Calculated properties

We ran r2SCAN+rVV10//rev-vdW-DF2 on the surface reaction CF2C(O)O_ads → CF2_ads + CO2_ads over Rh(100) (remark: not checked against measurements) and found that its energy change of the surface reaction, each species adsorbed on its own is -0.39 eV.